Computed values

Calculations on a free-standing (111) film of 10 cation layers cut from polar orthorhombic (Pca21) ZrO2 (polar axis c, with 4 H2O taken up on each face and 1 × (H⁺ taken off on the positive face and H⁺ added on the negative face) per 46 Å² cell) with r2SCAN+rVV10 (remark: not checked against measurements) yield a surface stress component parallel to the 7.17 Å lattice vector (positive = tensile) of 1.25 N/m, a surface stress perpendicular to the 7.17 Å cell edge (tensile positive) of 0.78 N/m and an abs. shear surface stress (along the 7.17 Å cell axis) of 0.00 N/m.